Relaxed structures from a DFT study of a free-standing (10-10) film of 6 cation layers cut from wurtzite (P63mc) AlN; 3×2 cell, bare, doped with 1 Lu for Al per 92 Å² cell

They can include metastable forms, forms that only their symmetry keeps from distorting, and reference structures, such as a clean host or a free molecule. Many lattices were held, and may come from another functional. Learned potentials proposed many of the starting structures, and made any amorphous part.

A film (71 Al, 1 Lu and 72 N atoms), relaxed in r2SCAN+rVV10:
144
Lattice="9.3051 0 0 0 9.939 0 0 0 28.7" pbc="T T F"
N 0.005 1.86 7.012
N 3.106 1.86 7.012
N 6.208 1.86 7.012
N 0.005 6.829 7.013
N 3.106 6.829 7.013
N 6.208 6.829 7.013
Al 0.005 0.111 7.216
Al 3.106 0.11 7.216
Al 6.208 0.11 7.216
Al 0.005 5.08 7.217
Al 3.106 5.08 7.217
Al 6.208 5.08 7.217
Al 1.556 2.441 7.779
Al 4.657 2.441 7.779
Al 7.759 2.441 7.779
Al 1.555 7.411 7.78
Al 4.657 7.41 7.779
Al 7.759 7.411 7.779
N 1.555 4.338 7.857
N 4.657 4.338 7.856
N 7.759 4.338 7.857
N 1.555 9.308 7.856
N 4.657 9.308 7.856
N 7.759 9.308 7.856
N 1.555 1.881 9.654
N 4.656 1.881 9.653
N 7.759 1.881 9.653
Al 1.555 4.965 9.692
Al 4.656 4.965 9.692
Al 7.758 4.965 9.692
N 1.555 6.85 9.654
N 4.657 6.85 9.654
N 7.758 6.85 9.654
Al 1.555 9.935 9.691
Al 4.656 9.935 9.691
Al 7.758 9.935 9.691
Al 0.004 2.458 10.533
Al 3.106 2.457 10.533
Al 6.207 2.458 10.532
N 3.106 4.361 10.55
N 6.207 4.361 10.549
Al 0.004 7.427 10.533
Al 3.106 7.427 10.533
Al 6.207 7.427 10.533
N 0.004 9.33 10.549
N 3.106 9.33 10.549
N 6.207 9.33 10.548
N 0.004 4.361 10.55
N 0.004 1.879 12.338
N 3.106 1.879 12.337
N 6.207 1.878 12.335
Al 0.004 4.953 12.347
Al 3.106 4.953 12.347
Al 6.207 4.953 12.346
N 0.004 6.848 12.338
N 3.105 6.848 12.338
N 6.207 6.848 12.337
Al 0.004 9.923 12.345
Al 3.106 9.923 12.345
Al 6.207 9.923 12.345
Al 1.555 2.465 13.23
Al 4.657 2.465 13.229
Al 7.757 2.465 13.228
N 1.555 4.363 13.237
N 4.657 4.362 13.236
N 7.758 4.362 13.235
Al 1.555 7.434 13.229
Al 4.656 7.434 13.229
Al 7.758 7.434 13.228
N 1.555 9.332 13.234
N 4.656 9.331 13.233
N 7.758 9.331 13.233
N 1.554 1.879 15.024
N 4.658 1.877 15.021
N 7.755 1.877 15.02
Al 1.554 4.948 15.032
Al 4.657 4.949 15.03
Al 7.757 4.948 15.03
N 1.554 6.846 15.024
N 4.656 6.846 15.023
N 7.757 6.846 15.022
Al 1.554 9.92 15.027
Al 4.656 9.92 15.026
Al 7.757 9.919 15.026
Al 3.11 2.469 15.91
Al 6.207 2.466 15.917
Al 9.303 2.469 15.91
N 0.002 4.364 15.924
N 3.106 4.364 15.924
N 6.207 4.362 15.924
Al 0.002 7.436 15.91
Al 3.106 7.436 15.911
Al 6.207 7.437 15.909
N 0.003 9.331 15.919
N 3.105 9.331 15.919
N 6.206 9.332 15.919
N 3.117 1.881 17.702
N 6.205 1.874 17.712
N 9.294 1.881 17.702
Al 3.108 4.937 17.731
Al 6.206 4.939 17.729
Al 9.304 4.937 17.732
N 0.003 6.841 17.708
N 3.103 6.841 17.709
N 6.206 6.841 17.704
Al 0 9.919 17.719
Al 3.106 9.919 17.719
Al 6.206 9.915 17.72
Al 1.553 2.47 18.538
Al 4.673 2.485 18.599
Al 7.737 2.485 18.6
N 1.553 4.358 18.61
N 4.66 4.373 18.621
N 7.752 4.373 18.621
Al 4.656 7.438 18.562
Al 7.755 7.438 18.562
Al 1.553 7.454 18.557
N 1.553 9.339 18.603
N 4.656 9.323 18.597
N 7.756 9.323 18.598
N 1.552 1.85 20.372
N 4.593 1.842 20.385
N 7.818 1.842 20.385
N 1.553 6.824 20.39
N 4.67 6.842 20.409
N 7.74 6.842 20.409
Al 4.618 9.901 20.44
Al 7.794 9.901 20.441
Al 1.553 4.939 20.477
Al 4.689 4.92 20.496
Al 7.722 4.919 20.496
Al 1.553 9.894 20.481
Al 0.029 2.622 20.983
Al 3.076 2.622 20.983
Al 0.002 7.554 21.034
Al 3.104 7.554 21.034
Al 6.205 7.625 21.046
N 6.205 4.347 21.315
N 3.108 4.364 21.256
N 9.303 4.364 21.256
N 0.007 9.3 21.258
N 3.099 9.301 21.258
N 6.206 9.405 21.268
Lu 6.205 2.336 21.688

A film (71 Al, 1 Lu and 72 N atoms), relaxed in r2SCAN+rVV10:
144
Lattice="9.3051 0 0 0 9.939 0 0 0 28.3" pbc="T T F"
N 0 1.85 6.991
N 3.103 1.849 6.991
N 6.204 1.849 6.991
N 0 6.818 6.986
N 3.103 6.818 6.987
N 6.205 6.818 6.986
Al 0 0.1 7.195
Al 3.102 0.1 7.194
Al 6.204 0.1 7.193
Al 0 5.069 7.195
Al 3.102 5.069 7.194
Al 6.204 5.069 7.193
Al 1.551 2.431 7.758
Al 4.654 2.431 7.758
Al 7.755 2.431 7.759
N 1.551 4.328 7.834
N 4.654 4.328 7.833
N 7.755 4.328 7.835
Al 1.551 7.4 7.753
Al 4.654 7.4 7.753
Al 7.755 7.4 7.755
N 1.551 9.297 7.832
N 4.654 9.297 7.832
N 7.755 9.297 7.834
N 1.551 1.87 9.632
N 4.654 1.87 9.632
N 7.755 1.869 9.633
N 1.55 6.839 9.626
N 4.655 6.839 9.626
N 7.755 6.839 9.629
Al 1.551 4.953 9.668
Al 4.654 4.954 9.668
Al 7.755 4.953 9.67
Al 1.551 9.923 9.668
Al 4.654 9.924 9.668
Al 7.755 9.923 9.669
Al 0.001 2.446 10.512
Al 3.103 2.447 10.51
Al 6.204 2.447 10.512
N 0.001 4.349 10.529
N 3.103 4.349 10.525
N 6.204 4.35 10.528
Al 0 7.415 10.508
Al 3.103 7.417 10.499
Al 6.205 7.416 10.508
N 0.001 9.319 10.527
N 3.103 9.32 10.523
N 6.204 9.319 10.527
N 0.001 1.867 12.318
N 3.103 1.867 12.315
N 6.205 1.867 12.318
Al 0.002 4.942 12.326
Al 3.103 4.941 12.321
Al 6.204 4.942 12.326
N 0.001 6.836 12.313
N 3.103 6.835 12.297
N 6.205 6.836 12.312
Al 0.001 9.912 12.324
Al 3.103 9.913 12.32
Al 6.205 9.911 12.324
Al 1.553 2.452 13.209
Al 4.653 2.452 13.208
Al 7.756 2.454 13.21
N 1.554 4.349 13.214
N 4.652 4.349 13.214
N 7.755 4.352 13.216
Al 1.559 7.424 13.192
Al 4.647 7.424 13.193
Al 7.755 7.422 13.207
N 1.553 9.322 13.211
N 4.653 9.322 13.211
N 7.756 9.319 13.215
N 1.556 1.864 15.004
N 4.651 1.865 15.004
N 7.756 1.861 15.004
Al 1.555 4.941 15.007
Al 4.652 4.942 15.008
Al 7.756 4.941 15.012
N 1.568 6.836 14.975
N 4.639 6.836 14.975
N 7.756 6.841 15.006
Al 1.556 9.906 15.007
Al 4.651 9.906 15.007
Al 7.756 9.904 15.01
Al 0.002 2.455 15.887
Al 3.104 2.46 15.896
Al 6.205 2.456 15.887
N 0.002 4.34 15.895
N 6.205 4.341 15.895
N 3.103 4.357 15.917
Al 0.028 7.428 15.87
Al 3.103 7.417 15.897
Al 6.179 7.428 15.87
N 0.005 9.329 15.907
N 3.104 9.314 15.904
N 6.202 9.329 15.907
N 0.15 6.775 17.606
N 6.058 6.775 17.606
N 0.001 1.91 17.699
N 3.104 1.857 17.688
N 6.206 1.91 17.699
Al 0.043 4.903 17.699
Al 3.103 4.933 17.73
Al 6.165 4.903 17.699
N 3.104 6.834 17.713
Al 0 9.937 17.708
Al 3.104 9.897 17.702
Al 6.207 9.937 17.708
Al 1.564 2.463 18.561
Al 4.643 2.463 18.561
Al 7.756 2.518 18.579
N 1.565 4.337 18.623
N 4.642 4.338 18.623
Al 1.572 7.442 18.562
Al 4.636 7.441 18.562
N 1.549 9.328 18.59
N 4.659 9.327 18.589
N 7.756 9.44 18.602
N 7.756 4.467 18.657
Lu 7.756 7.29 18.726
N 1.573 1.818 20.386
N 4.634 1.818 20.386
N 7.756 1.855 20.401
N 1.514 6.804 20.427
N 4.693 6.804 20.427
Al 1.54 4.893 20.496
Al 4.667 4.893 20.496
Al 1.565 9.867 20.455
Al 4.642 9.867 20.455
Al 7.756 9.907 20.47
Al 7.756 4.87 20.691
N 7.756 6.738 20.898
Al 3.103 2.587 21.036
Al 3.103 7.51 21.033
Al 0.023 2.521 21.056
Al 6.184 2.52 21.055
Al 0.031 7.562 21.25
Al 6.176 7.563 21.249
N 0.007 9.327 21.245
N 3.104 9.259 21.232
N 6.201 9.327 21.244
N 0.038 4.255 21.314
N 3.104 4.336 21.254
N 6.168 4.255 21.314

A film (71 Al, 1 Lu and 72 N atoms), relaxed in r2SCAN+rVV10:
144
Lattice="9.3051 0 0 0 9.939 0 0 0 28.3" pbc="T T F"
N 0 1.85 7.008
N 3.104 1.85 7.009
N 6.204 1.85 7.011
N 3.106 6.819 6.993
N 6.204 6.818 7
N 9.303 6.819 6.993
Al 0 0.1 7.21
Al 3.104 0.101 7.21
Al 6.205 0.101 7.213
Al 0 5.07 7.206
Al 3.104 5.07 7.205
Al 6.204 5.069 7.211
Al 1.552 2.432 7.772
Al 4.653 2.432 7.778
Al 7.755 2.432 7.777
N 1.552 4.328 7.843
Al 1.552 7.4 7.754
Al 4.654 7.4 7.767
Al 7.754 7.4 7.767
N 1.552 9.298 7.845
N 4.653 4.329 7.851
N 7.755 4.329 7.851
N 4.654 9.298 7.852
N 7.755 9.297 7.852
N 1.551 1.871 9.647
N 1.551 6.839 9.619
N 4.654 6.84 9.642
N 7.754 6.84 9.642
N 4.654 1.871 9.653
N 7.755 1.871 9.653
Al 1.551 4.954 9.678
Al 4.652 4.954 9.686
Al 7.756 4.954 9.686
Al 1.552 9.927 9.682
Al 4.654 9.925 9.689
Al 7.754 9.925 9.689
Al 0.003 2.446 10.53
Al 3.1 2.446 10.53
Al 6.204 2.447 10.534
N 0.004 4.348 10.541
N 3.099 4.348 10.541
N 6.204 4.352 10.546
Al 0.009 7.418 10.504
Al 3.094 7.418 10.504
Al 6.204 7.416 10.525
N 0.002 9.322 10.543
N 3.101 9.322 10.543
N 6.204 9.319 10.55
N 0.006 1.866 12.336
N 3.097 1.865 12.336
N 6.204 1.862 12.339
Al 0.006 4.946 12.337
Al 3.097 4.945 12.336
Al 6.204 4.945 12.345
N 0.022 6.838 12.293
N 3.082 6.838 12.292
N 6.204 6.845 12.339
Al 0.006 9.912 12.343
Al 3.098 9.911 12.344
Al 6.204 9.908 12.35
Al 1.551 2.455 13.237
Al 4.65 2.456 13.22
Al 7.758 2.456 13.22
N 4.651 4.341 13.217
N 7.758 4.342 13.217
N 1.552 4.356 13.245
Al 1.552 7.417 13.224
Al 4.615 7.422 13.192
Al 7.793 7.422 13.192
N 1.552 9.318 13.241
N 4.65 9.327 13.245
N 7.759 9.328 13.245
N 4.477 6.767 14.923
N 7.932 6.767 14.923
Al 4.643 0.023 15.034
Al 7.766 0.024 15.034
N 1.551 1.861 15.032
N 4.644 1.92 15.03
N 7.764 1.92 15.03
Al 1.552 4.944 15.045
Al 4.606 4.903 15.014
Al 7.802 4.904 15.014
N 1.552 6.839 15.028
Al 1.552 9.907 15.036
Al 0.014 2.459 15.937
Al 3.089 2.458 15.937
Al 6.204 2.484 15.937
Al 0.036 7.429 15.92
Al 3.068 7.429 15.92
N 3.108 9.329 15.937
N 9.301 9.329 15.937
N 6.205 9.498 15.945
N 0.019 4.341 15.956
N 3.085 4.34 15.957
N 6.204 4.435 15.956
Lu 6.205 7.353 15.967
N 0.005 1.858 17.733
N 3.099 1.859 17.733
N 3.113 6.842 17.739
N 9.297 6.842 17.739
Al 0.001 9.895 17.749
Al 3.103 9.896 17.749
Al 6.205 0.011 17.771
N 6.205 1.913 17.751
Al 0.002 4.932 17.757
Al 3.101 4.932 17.757
Al 6.205 4.897 17.836
N 6.205 6.764 18.01
Al 1.552 2.473 18.595
Al 4.638 2.469 18.61
Al 7.772 2.468 18.61
N 1.552 4.361 18.646
Al 1.552 7.433 18.61
N 1.552 9.316 18.632
N 4.654 9.328 18.64
N 7.755 9.328 18.641
N 4.627 4.341 18.665
N 7.782 4.341 18.665
Al 4.631 7.436 18.688
Al 7.778 7.436 18.688
N 1.551 1.841 20.423
N 4.653 1.837 20.441
N 7.756 1.837 20.441
Al 1.552 4.907 20.53
Al 4.64 4.911 20.544
Al 7.769 4.911 20.544
N 1.552 6.812 20.456
N 4.625 6.809 20.52
N 7.784 6.809 20.52
Al 1.552 9.89 20.501
Al 4.654 9.883 20.52
Al 7.755 9.883 20.521
Al 0.004 2.571 21.084
Al 3.099 2.571 21.083
Al 6.204 2.582 21.073
Al 6.205 7.539 21.107
Al 0.02 7.564 21.131
Al 3.084 7.564 21.131
N 0.009 4.316 21.307
N 3.095 4.316 21.306
N 6.205 4.33 21.285
N 0.008 9.317 21.289
N 3.096 9.318 21.288
N 6.204 9.294 21.28

A film (71 Al, 1 Lu and 72 N atoms), relaxed in r2SCAN+rVV10:
144
Lattice="9.3051 0 0 0 9.939 0 0 0 28.4" pbc="T T F"
N 0.001 6.814 7.02
N 0.001 1.848 7.076
N 3.104 1.847 7.088
N 6.204 1.847 7.088
N 3.106 6.815 7.07
N 6.202 6.815 7.07
Al 0.001 0.1 7.279
Al 3.104 0.098 7.291
Al 6.204 0.098 7.291
Al 0.001 5.067 7.263
Al 3.103 5.066 7.283
Al 6.205 5.066 7.284
Al 1.55 2.429 7.848
Al 7.758 2.429 7.848
Al 1.542 7.396 7.811
Al 4.654 7.397 7.841
Al 7.766 7.396 7.811
Al 4.654 2.429 7.855
N 1.548 4.325 7.918
N 4.654 4.327 7.927
N 7.76 4.325 7.918
N 1.55 9.294 7.921
N 4.654 9.293 7.932
N 7.758 9.294 7.921
N 1.546 1.864 9.725
N 4.654 1.859 9.73
N 7.762 1.864 9.725
N 1.528 6.837 9.669
N 4.654 6.844 9.727
N 7.78 6.837 9.669
Al 1.545 4.954 9.751
Al 4.654 4.955 9.761
Al 7.763 4.954 9.751
Al 1.547 9.919 9.761
Al 4.654 9.914 9.77
Al 7.761 9.918 9.761
Al 0.001 2.444 10.615
Al 3.099 2.446 10.595
Al 6.209 2.446 10.595
N 3.099 4.336 10.6
N 6.209 4.336 10.6
N 0.001 4.35 10.632
Al 0.001 7.407 10.595
Al 3.062 7.409 10.562
Al 6.246 7.409 10.562
N 0.001 9.312 10.63
N 3.098 9.32 10.633
N 6.21 9.32 10.633
N 2.921 6.759 12.302
N 6.386 6.76 12.302
Al 3.09 0.027 12.423
Al 6.217 0.027 12.423
N 0.001 1.858 12.421
N 3.092 1.919 12.416
N 6.216 1.919 12.416
Al 0.001 4.944 12.433
Al 3.054 4.9 12.401
Al 6.253 4.9 12.401
N 0.001 6.836 12.409
Al 0.001 9.907 12.428
Al 1.538 2.452 13.33
Al 4.654 2.475 13.325
Al 7.77 2.452 13.33
N 1.533 4.335 13.342
N 7.774 4.335 13.343
N 4.654 4.425 13.334
Al 1.516 7.42 13.307
Lu 4.654 7.354 13.335
Al 7.792 7.42 13.307
N 1.557 9.325 13.326
N 7.75 9.325 13.326
N 4.654 9.499 13.33
Al 4.654 0.02 15.148
N 1.55 1.857 15.124
N 4.654 1.915 15.14
N 7.759 1.857 15.124
Al 1.551 4.936 15.132
Al 7.757 4.936 15.132
N 1.561 6.841 15.122
N 7.747 6.841 15.122
Al 1.553 9.9 15.129
Al 7.755 9.9 15.129
Al 4.654 4.898 15.198
N 4.654 6.76 15.367
Al 0.002 2.455 16.018
Al 3.088 2.455 16.031
Al 6.22 2.455 16.031
N 0.002 4.353 16.032
Al 0.002 7.422 16.022
N 0.002 9.315 16.026
N 3.106 9.323 16.032
N 6.202 9.323 16.032
N 3.079 4.337 16.05
N 6.229 4.337 16.05
Al 3.087 7.421 16.091
Al 6.222 7.421 16.091
N 0.002 1.862 17.815
N 3.101 1.858 17.826
N 6.208 1.858 17.826
Al 0.002 4.926 17.842
N 0.002 6.831 17.826
Al 0.002 9.898 17.833
Al 3.102 9.896 17.844
Al 6.207 9.896 17.844
Al 3.094 4.929 17.854
Al 6.214 4.929 17.854
N 3.081 6.831 17.878
N 6.228 6.831 17.878
Al 1.549 2.464 18.684
Al 4.654 2.467 18.679
Al 7.76 2.464 18.684
N 1.546 4.348 18.732
N 7.763 4.348 18.732
N 4.654 4.352 18.721
Al 1.537 7.438 18.713
Al 4.655 7.43 18.701
Al 7.773 7.438 18.713
N 1.547 9.323 18.723
N 4.654 9.317 18.72
N 7.762 9.323 18.723
N 1.552 1.838 20.518
N 4.655 1.838 20.514
N 7.757 1.838 20.518
N 1.544 6.809 20.546
N 4.655 6.807 20.538
N 7.765 6.809 20.546
Al 1.549 4.909 20.608
Al 4.655 4.91 20.602
Al 7.761 4.909 20.608
Al 1.552 9.883 20.597
Al 4.655 9.881 20.593
Al 7.758 9.883 20.596
Al 0.002 2.575 21.163
Al 3.104 2.578 21.156
Al 6.205 2.578 21.156
Al 3.103 7.55 21.169
Al 6.207 7.55 21.169
Al 0.002 7.556 21.193
N 0.002 4.322 21.38
N 3.104 4.326 21.366
N 6.205 4.326 21.366
N 0.002 9.308 21.372
N 3.104 9.301 21.361
N 6.206 9.301 21.361
